Computed values

compound & symmetry & case & theory & remark & result \\
\hline
silicon(IV) selenide & I-42d & +1.2% biaxial strain in the (001) plane & OFR2 & - & energy relative to the unstrained cell 0.328 meV/atom; mean in-plane stress, positive in tension 0.228 GPa \\
Si7C & P-4m2 & -1.6% biaxial strain in the (110) plane & LAK & - & energy relative to the unstrained cell 6.643 meV/atom; mean in-plane stress, positive in tension -3.807 GPa \\
Cs2MoO2S2 & C2/c & -1.2% biaxial strain in the (001) plane & r2SCAN+D3(BJ) & - & energy relative to the unstrained cell 0.998 meV/atom; mean in-plane stress, positive in tension -0.489 GPa \\
Cs2RbTlCl4 & I4/mmm & +1% uniaxial strain along [001] & SCAN+rVV10 & - & energy relative to the unstrained cell 0.372 meV/atom; uniaxial stress, positive in tension 0.409 GPa \\
ordered ZnS0.6Se0.2Te0.2 & R3m & +1.5% biaxial strain in the (10-10) plane & PET-OMat-S (machine-learned potential) & - & energy relative to the unstrained cell 3.451 meV/atom; mean in-plane stress, positive in tension 1.590 GPa \\
CaGaAlSe2S2 & P21 & +1.6% biaxial strain in the (010) plane, other dimensions held & DFT (PBEsol) & - & energy relative to the unstrained cell 4.587 meV/atom; mean in-plane stress, positive in tension 1.834 GPa \\
K3HCl2 & P-3m1 & +0.75% uniaxial strain along [11-20] & DFT (r2SCAN) & - & energy relative to the unstrained cell 0.100 meV/atom; uniaxial stress, positive in tension 0.150 GPa \\
YScIn2N4 & P4mm & -3% uniaxial strain along [001], other dimensions held & DFT (r2SCAN) & - & energy relative to the unstrained cell 13.24 meV/atom; uniaxial stress, positive in tension -11.26 GPa \\
Ge7Si & Cm & +6.75% shear strain between [100] and [010] & Tersoff (force field) & - & energy relative to the unstrained cell 15.44 meV/atom; shear stress 3.225 GPa \\
niobium monoarsenide & I41md & +2% biaxial strain in the (110) plane & r2SCAN+rVV10 & - & energy relative to the unstrained cell 16.42 meV/atom; mean in-plane stress, positive in tension 7.185 GPa \\
La4S2TeSeH4 & C2/m & +2.4% biaxial strain in the (001) plane & PET-MAD-S 1.6 (machine-learned potential) & - & energy relative to the unstrained cell 9.914 meV/atom; mean in-plane stress, positive in tension 3.165 GPa \\
AlB2N3 & Imm2 & +2% biaxial strain in the (010) plane, other dimensions held & PET-MAD-S 1.6+D3(BJ) (machine-learned potential) & - & energy relative to the unstrained cell 13.64 meV/atom; mean in-plane stress, positive in tension 14.38 GPa \\
Hf8Rh2AgAu & I4/mmm & -3% biaxial strain in the (110) plane, other dimensions held & PET-MAD-S 1.6 (machine-learned potential) & - & energy relative to the unstrained cell 31.34 meV/atom; mean in-plane stress, positive in tension -9.196 GPa \\
RbAg2RhF6 & R-3 & +0.8% biaxial strain in the (11-20) plane & WC & - & energy relative to the unstrained cell 0.346 meV/atom; mean in-plane stress, positive in tension 0.345 GPa \\
ordered In0.5Al0.5P0.25As0.75 & P-4m2 & -1% biaxial strain in the (110) plane & PBEsol+D4 & - & energy relative to the unstrained cell 1.457 meV/atom; mean in-plane stress, positive in tension -0.974 GPa \\
iron palladium & I41/amd & -0.5% biaxial strain in the (001) plane & PET-OMat-S (machine-learned potential) & - & energy relative to the unstrained cell 0.409 meV/atom; mean in-plane stress, positive in tension -0.959 GPa \\
V2MoO8 & Cmm2 & -1% biaxial strain in the (001) plane & DFT-LDA & doubtful: it relaxed to a cell whose proportions differ from the given one's by over 8% & energy relative to the unstrained cell 3.278 meV/atom; mean in-plane stress, positive in tension -4.160 GPa \\
ordered ZnSn0.5Ge0.5N2 & I-4 & +1% uniaxial strain along [001] & DFT (r2SCAN) & - & energy relative to the unstrained cell 0.525 meV/atom; uniaxial stress, positive in tension 1.379 GPa \\
ordered BaS0.25Se0.75 & Cmmm & -1.2% biaxial strain in the (100) plane & DFT (r2SCAN) & - & energy relative to the unstrained cell 2.529 meV/atom; mean in-plane stress, positive in tension -0.958 GPa \\
indium(III) phosphide & - & +1.2% shear strain between [110] and [001] & Vashishta (force field) & - & energy relative to the unstrained cell 0.421 meV/atom; shear stress 0.445 GPa \\
Si3Se4 & Pbam & +0.8% uniaxial strain along [010] & DFT (PBEsol) & doubtful: it relaxed to a cell whose proportions differ from the given one's by over 8% & energy relative to the unstrained cell 0.337 meV/atom; uniaxial stress, positive in tension 0.739 GPa \\
ordered Hf0.5Ti1.5SiC3 & P3m1 & +0.75% biaxial strain in the (0001) plane & DFT (PBEsol) & - & energy relative to the unstrained cell 1.395 meV/atom; mean in-plane stress, positive in tension 2.375 GPa \\
wurtzite BP & P63mc & +0.8% uniaxial strain along [11-20] & PET-OMat-S (machine-learned potential) & - & energy relative to the unstrained cell 0.826 meV/atom; uniaxial stress, positive in tension 2.866 GPa \\
Ga4NP2As & Cm & +2.4% biaxial strain in the (001) plane & SevenNet-0 (machine-learned potential) & - & energy relative to the unstrained cell 7.291 meV/atom; mean in-plane stress, positive in tension 2.487 GPa \\
PbSi4C & Imm2 & -3.6% uniaxial strain along [010], other dimensions held & r2SCAN+SOC & doubtful & energy relative to the unstrained cell 14.03 meV/atom \\
Bi2Se3 & P21/m & -4.5% biaxial strain in the (100) plane & DFT (PBEsol) & - & energy relative to the unstrained cell 24.47 meV/atom; mean in-plane stress, positive in tension -2.814 GPa \\
ordered Rb0.5K1.5NaAs & P3m1 & -3% uniaxial strain along [11-20] & PET-OMat-S (machine-learned potential) & - & energy relative to the unstrained cell 2.515 meV/atom; uniaxial stress, positive in tension -0.788 GPa \\
ordered SnS1.5Se0.5 & Ima2 & -3% biaxial strain in the (001) plane & DFT (r2SCAN) & - & energy relative to the unstrained cell 13.79 meV/atom; mean in-plane stress, positive in tension -3.102 GPa \\
Sr2AsBr & R-3m & +1.2% biaxial strain in the (0001) plane & WC & - & energy relative to the unstrained cell 1.800 meV/atom; mean in-plane stress, positive in tension 0.734 GPa \\
hexagonal boron nitride & - & +3% shear strain between [0001] and [1-100] & rev-vdW-DF2 & - & energy relative to the unstrained cell 0.128 meV/atom; shear stress 0.162 GPa \\
TaPd5 & Cmmm & +0.8% biaxial strain in the (010) plane & MACE-MPA-0 (machine-learned potential) & - & energy relative to the unstrained cell 1.471 meV/atom; mean in-plane stress, positive in tension 1.855 GPa \\
NaScBi2O6 & R3 & -3% biaxial strain in the (0001) plane & r2SCAN+D3(BJ) & - & energy relative to the unstrained cell 17.70 meV/atom; mean in-plane stress, positive in tension -6.838 GPa \\